Calculated properties

rev-vdW-DF2 run on SbVS4 (P2/m, no. 10), freestanding sheet, 1-layer-thick film (remark: doubtful) finished: DOS near EF (about ±0.2 eV) = 0.343 states/eV per atom
r2SCAN+D3(BJ) run on intermetallic Ti2Sn (0 0 1) (Cmcm, no. 63), film thickness 11.1 Å finished: DOS near EF (about ±0.2 eV) = 1.343 states/eV per atom
HSE06 run on Mg3WRh4 (I4/mmm), (100) surface, 6.5 Å film finished: DOS near EF (about ±0.2 eV) = 0.357 states/eV per atom
HSE06 run on intermetallic PtAg5 (P4/mmm, no. 123) finished: DOS near EF (about ±0.2 eV) = 0.258 states/eV per atom
HSE06 run on scandium iron carbide (Sc3FeC4) (Immm, no. 71) finished: DOS near EF (about ±0.2 eV) = 0.166 states/eV per atom, spin polarization near the Fermi level = 2.31 %, highest spin magnetic moment among all atomic sites = 2.604 Bohr magnetons
HSE06 run on intermetallic La3CoBi (1 0 0) (I4/mcm, no. 140), film thickness 14.9 Å finished: DOS near EF (about ±0.2 eV) = 0.576 states/eV per atom
r²SCAN run on TiSiGe (0 1 0) (Fdd2, no. 43), film thickness 6.5 Å finished: DOS near EF (about ±0.2 eV) = 0.940 states/eV per atom
GGA-PBEsol run on intermetallic Hf2PdCu2 (1 0 1) (P4/mbm, no. 127), film thickness 12.3 Å finished: DOS near EF (about ±0.2 eV) = 0.830 states/eV per atom